According to DFT-PBEsol, TiN(110) surface (7.4 Å film) has a DOS near E_F (about ±0.2 eV) of 0.494 states/eV per atom.
According to DFT-PBEsol, a film, in (110) orientation, of PtNiSi2 (about 9 Å thick, with Ru for the outermost Ni) has a DOS near E_F (about ±0.2 eV) of 0.354 states/eV per atom.
According to DFT-PBE, Ir2Pd3 (No. 71) has a DOS near E_F (about ±0.2 eV) of 1.341 states/eV per atom.
According to rSCAN, a (11-20) film of SrGe2 (about 8 Å thick, with La for the outermost Sr) has a DOS near E_F (about ±0.2 eV) of 0.496 states/eV per atom.
According to DFT-PBE, fct CoPt(110) surface (3.8 Å film) has a DOS near E_F (about ±0.2 eV) of 1.521 states/eV per atom, a degree of spin polarisation around E_F of -73.63 % and a largest single-site spin moment (m_max) of 2.037 μ_B.
At the PBE+D3(BJ) level, Ce2O2Te (No. 139) shows a DOS near E_F (about ±0.2 eV) of 2.197 states/eV per atom, a degree of spin polarisation around E_F of 99.70 % and a largest single-site spin moment (m_max) of 0.913 μ_B.
At the PBE+U+D3(BJ) level, InCu3O2 (No. 166) (remark: doubtful) shows a DOS near E_F (about ±0.2 eV) of 0.027 states/eV per atom.
At the DFT-PBE level, alpha-Bi2Pd (C2/m) shows a DOS near E_F (about ±0.2 eV) of 0.366 states/eV per atom.
According to DFT-PBE, a film, in (001) orientation, of Ag (about 10 Å thick, with Fe for the outermost Ag) has a DOS near E_F (about ±0.2 eV) of 1.175 states/eV per atom, a degree of spin polarisation around E_F of -75.39 % and a largest single-site spin moment (m_max) of 3.120 μ_B.
At the revPBE level, a film, in (001) orientation, of MnB (about 8 Å thick, with Cr for the outermost Mn) shows a DOS near E_F (about ±0.2 eV) of 0.667 states/eV per atom, a degree of spin polarisation around E_F of 32.52 % and a largest single-site spin moment (m_max) of 1.923 μ_B.
At the PW91+SOC level, SnSi2 (No. 139) shows a DOS near E_F (about ±0.2 eV) of 0.460 states/eV per atom and a mean magnitude of the group velocity on the Fermi surface of 12.29 10⁵ m/s.
At the DFT-PBEsol level, a film, in (11-20) orientation, of NiAs (about 7 Å thick) shows a DOS near E_F (about ±0.2 eV) of 0.608 states/eV per atom.
At the DFT (LDA) level, a sheet of VSnSe4 (P2/m) (2 layers) shows a DOS near E_F (about ±0.2 eV) of 0.494 states/eV per atom, a degree of spin polarisation around E_F of 38.30 % and a largest single-site spin moment (m_max) of 0.858 μ_B.
At the DFT-PBE level, TiPdSi2(100) surface (No. 31) (9.8 Å film) shows a DOS near E_F (about ±0.2 eV) of 0.459 states/eV per atom.
At the DFT (LDA) level, TiMoSi4(001) surface (No. 13) (8.9 Å film) shows a DOS near E_F (about ±0.2 eV) of 0.580 states/eV per atom.
At the DFT-PBE level, TaNb3N4(11-20) surface (No. 187) (4.4 Å film) shows a DOS near E_F (about ±0.2 eV) of 0.723 states/eV per atom.
According to DFT-PBEsol, MnP-type IrSi(100) surface (5.6 Å film) has a DOS near E_F (about ±0.2 eV) of 0.843 states/eV per atom.
According to AM05, VMoH(010) surface (No. 8) (4.7 Å film) has a DOS near E_F (about ±0.2 eV) of 0.852 states/eV per atom.
At the DFT-PBE level, the (11-20) surface of Mo3CrN4 (P-6m2) (4.2 Å film) (remark: doubtful) shows a DOS near E_F (about ±0.2 eV) of 0.490 states/eV per atom.
At the DFT-PBE level, Ti2Ga (No. 194) shows a DOS near E_F (about ±0.2 eV) of 1.191 states/eV per atom.
At the r²SCAN+rVV10 level, LaNiSi2 (No. 63) shows a DOS near E_F (about ±0.2 eV) of 0.411 states/eV per atom.
At the DFT (LDA) level, a film, in (110) orientation, of Au2Al (about 9 Å thick, with Be for the outermost Al) (remark: doubtful) shows a DOS near E_F (about ±0.2 eV) of 0.309 states/eV per atom.
According to DFT-PBEsol, HfNi4As2(001) surface (No. 136) (9.4 Å film) has a DOS near E_F (about ±0.2 eV) of 0.814 states/eV per atom.
According to DFT (LDA), GeSb2Se2Te2 (No. 166) has a DOS near E_F (about ±0.2 eV) of 0.113 states/eV per atom, a shear modulus (VRH average) of 32.78 GPa, a Young's modulus (Voigt–Reuss–Hill average) of 82.91 GPa, an elastic tensor component C11 of 99.78 GPa, an elastic tensor component C12 of 25.13 GPa and an elastic tensor component C13 of 49.04 GPa.
At the DFT-PBE level, a 2D sheet of NbSnS4 (No. 12) (2 layers) shows a DOS near E_F (about ±0.2 eV) of 0.429 states/eV per atom.
According to DFT-PBEsol, a (111) film of Ag3Zn (about 9 Å thick) (remark: doubtful) has a DOS near E_F (about ±0.2 eV) of 0.341 states/eV per atom.
At the LDA (VWN) level, a 2D sheet of 3R-TaS2 (No. 160) (3 layers) shows a DOS near E_F (about ±0.2 eV) of 0.741 states/eV per atom.
At the vdW-DF-C09 level, WAlN2(11-20) surface (No. 156) (7.5 Å film) shows a DOS near E_F (about ±0.2 eV) of 0.176 states/eV per atom.
At the DFT-r2SCAN level, LuNi4P2(001) surface (No. 136) (5.3 Å film) shows a DOS near E_F (about ±0.2 eV) of 0.893 states/eV per atom.
At the DFT-r2SCAN level, the (111) surface of Nb (Im-3m) (3.8 Å film) shows a DOS near E_F (about ±0.2 eV) of 1.097 states/eV per atom.
According to DFT-PBEsol, a film, in (001) orientation, of NiSi (about 8 Å thick, with Ti for the outermost Ni) has a DOS near E_F (about ±0.2 eV) of 0.777 states/eV per atom.
According to DFT-r2SCAN, BaSrPt2Sb6 (No. 38) (remark: doubtful) has a DOS near E_F (about ±0.2 eV) of 0.528 states/eV per atom.